First-principles data

Within DFT (r2SCAN), BaPt2In9 (space group P6/mmm) is found to have a density of states at the Fermi level with spin-orbit coupling of 0.39 per eV per atom.